Computed values

Crystal; Symmetry; Case; Method; Remark; Result
SrHOCl; #186; -; HSE06+BSE; -; "binding energy of the first direct exciton 0.863 eV; lowest bright exciton energy 5.693 eV; refractive index at 589 nm including excitonic effects 1.786"
HfPtTe4; #12; -; rSCAN; doubtful: it includes the strain energy of another functional's geometry; formation enthalpy -0.59 eV atom⁻¹
VGaSe2; #166; -; PET-OMAD-S (machine-learned potential); -; atomic volume 19.7 Å³/atom
Be3HgZn3S7; R3m; -; PET-OMat-S (machine-learned potential); -; lowest zone-center optical phonon frequency (negative if imaginary) 28.43 cm^-1
InAl4AsPSb3; P1; P1 order with 80% unlike pairs; LAK; doubtful: it includes the strain energy of another functional's geometry; energy difference ΔE with respect to the Cm ordered configuration -0.578 meV/atom
Pd2AsTe; #187; -; OFR2; -; formation enthalpy -0.31 eV atom⁻¹
TGG (Tb3Ga5O12); -; -; SevenNet-0 (machine-learned potential); -; compression modulus 155 GPa
Y3Cu3AlIn2; #38; Amm2 order with 67% unlike pairs; GGA-PBEsol; -; atomic volume 19.7 Å³/atom
Co4Pd5PtNi2; P1; P1 order with 35% unlike pairs; HISS; doubtful: the cells may be in different spin or electronic states, so their differences needn't come from the stated change; "density of states within about 0.4 eV of the Fermi energy 0.266 states/eV per atom; spin polarisation near the Fermi level -17.42 %; max. atomic spin moment ms 2.464 μB"
AgCuPS4; #82; -0.75% biaxial strain in the (001) plane; DFT-LDA; -; calculated bandgap energy 0.00 eV
KZnP; #187; on the lattice of RbZnP; HSE06 hybrid DFT; -; compression modulus 30 GPa
C9H14Cl6N2O4; P21; -; rVV10; doubtful; directional harmonic mean hole mass ⟨1/mh*⟩⁻¹ 7.632 m0
ordered MgHfSb0.5As0.5; #63; -0.5% biaxial strain in the (001) plane; r2SCAN+D3(BJ)-ATM; -; atomic volume 21.1 Å³/atom
ordered Zr0.5Ti0.5Te2; #10; -; rSCAN; doubtful; density of states within about 0.2 eV of the Fermi energy 0.308 states/eV per atom
SrHSeBr; P63mc; -; AM05; -; lowest zone-center optical phonon frequency (negative if imaginary) 38.19 cm^-1
ordered Cu2Te0.5Se2.5; #87; -; HSE06 hybrid DFT; -; density of states within about 0.2 eV of the Fermi energy 0.433 states/eV per atom